Simulation summary

Crystal & Space group & Case & Theory & N(E) within ~0.2 eV of EF [states/eV per atom] & Mean Fermi velocity ⟨vF⟩ [10⁵ m/s] \\
\hline
rhombohedral Ba1 Ga1 Li2 & No. 166 & lattice fixed to that of BaCu2Ga & TM & 0.617 & 4.322 \\